First-principles data

r²SCAN gives a neutral Fe-on-Pd antisite (site 3 of 3) in FePd3 in I4/mmm (32-atom cell) an average nearest-neighbor outward relaxation at the defect site of -0.031 Å and a greatest distance moved by any host atom of 0.077 Å.

r²SCAN gives a neutral nitrogen vacancy (site 3 of 5) in AsIn₆N₅ in P3m1 (36-atom cell) an average nearest-neighbor outward relaxation at the defect site of -0.095 Å and a greatest distance moved by any host atom of 0.259 Å.

GGA-PBEsol predicts that a neutral plutonium vacancy in fcc plutonium dihydride (24-atom cell) (remark: not the ground state) has an average nearest-neighbor outward relaxation at the defect site of 0.141 Å and a greatest distance moved by any host atom of 0.141 Å.

r²SCAN predicts that a neutral yttrium vacancy in LaYO₃ (lanthanum yttrium oxide) in P6̄m2 (30-atom cell) has an average nearest-neighbor outward relaxation at the defect site of 0.216 Å and a greatest distance moved by any host atom of 0.268 Å.

r²SCAN gives a neutral Ag vacancy (site 2 of 4) in Ag9Al2Sn in P4/mmm (24-atom cell) an average nearest-neighbor outward relaxation at the defect site of -0.058 Å and a greatest distance moved by any host atom of 0.132 Å.

r²SCAN predicts that a neutral titanium vacancy (site 2 of 2) in HfO₆Ti₂ in Cm (36-atom cell) has an average nearest-neighbor outward relaxation at the defect site of 0.207 Å and a greatest distance moved by any host atom of 0.409 Å.

r²SCAN predicts that a neutral At vacancy in FrAt in Pm-3m (32-atom cell) has an average nearest-neighbor outward relaxation at the defect site of 0.025 Å and a greatest distance moved by any host atom of 0.036 Å.

HSE gives a neutral phosphorus antisite on the indium site (site 2 of 3) in AlIn₂P₃ in C222 (48-atom cell) an average nearest-neighbor outward relaxation at the defect site of -0.101 Å and a greatest distance moved by any host atom of 0.106 Å.

r²SCAN predicts that a neutral lanthanum vacancy in CsLaTe₂ in R3̄m (28-atom cell) has an average nearest-neighbor outward relaxation at the defect site of 0.010 Å and a greatest distance moved by any host atom of 0.089 Å.

GGA-PBEsol predicts that a neutral germanium vacancy (site 5 of 6) in ordered GeS₀.₅Se₀.₅ in P3m1 (48-atom cell) has an average nearest-neighbor outward relaxation at the defect site of -0.009 Å and a greatest distance moved by any host atom of 0.353 Å.

r²SCAN gives a neutral Si-on-Rh antisite in NbRhSi in Pnma (24-atom cell) an average nearest-neighbor outward relaxation at the defect site of 0.091 Å and a greatest distance moved by any host atom of 0.131 Å.

r²SCAN predicts that a neutral Cu-on-Sb antisite (5-fold site) in BaPdCuSb2 in P4/nmm (30-atom cell) has an average nearest-neighbor outward relaxation at the defect site of -0.118 Å and a greatest distance moved by any host atom of 0.146 Å.